{"formula": "SrZrO3/CaZrO3, (001) orientation, at the in-plane lattice constant of LaInO3", "xc": "a dielectric-dependent hybrid with spin–orbit coupling", "remark": "this method failed a lab check: barrier for electrons", "band offset CBM(CaZrO3) − CBM(SrZrO3) [eV]": 0.133}